- bare Al2O3(1-102) in the α phase, recoil ejection of O from the surface, O sitting 0.92 Å below the top atom, 4-fold coordinated to substrate Al, one run after a 13.66 eV kick straight out along the normal, lateral cell area 1.22 nm², 0 K: r²SCAN molecular dynamics normal kinetic energy of the O atom at 42.47 fs 2.02 eV, normal kinetic energy of the O atom at 54.51 fs 1.24 eV, normal kinetic energy of the O atom at 67 fs 0.82 eV, normal kinetic energy of the O atom at 84.7 fs 0.54 eV, normal kinetic energy of the O atom at 105.7 fs 0.38 eV